Calculated properties

| formula | symmetry | method | remark | enthalpy of mixing ΔH<sub>mix</sub> from the C2/m end members Sc<sub>3</sub>InAl<sub>2</sub>N<sub>6</sub> and Sc<sub>3</sub>GaAl<sub>2</sub>N<sub>6</sub> [meV per atom] |
|---|---|---|---|---|
| Al4GaInN12Sc6 | P-1 | PBE | doubtful: it includes the strain energy of another functional's geometry | 3.549 |